First-principles data

When an oxygen dopant on a chlorine site (10-fold site) in rhombohedral ordered Ba0.5Sr0.5Cl2 (#166) (1 in 16) is calculated with r²SCAN, the lattice constant c is 24.34 Å, the mean distance from the doped site to its 10 nearest neighbours is 3.323 Å and the change in volume per atom is -1.103 %.